{"formula": "Rh3Mn7", "sg": "I41md", "xc": "DFT (r2SCAN)", "energy by which the lowest altermagnetic ordering is favored over its best non-AM competitor [meV per magnetic atom]": 8.6, "average AM spin splitting [eV]": 0.097, "maximal altermagnetic spin-splitting energy [eV]": 0.98, "spin polarisation of the current along its most favourable direction [%]": 16}
{"formula": "Mn2Os", "sg": "Pnma", "xc": "DFT (r2SCAN)", "energy by which the lowest altermagnetic ordering is favored over its best non-AM competitor [meV per magnetic atom]": 12.5, "average AM spin splitting [eV]": 0.049, "maximal altermagnetic spin-splitting energy [eV]": 0.41, "spin polarisation of the current along its most favourable direction [%]": 10}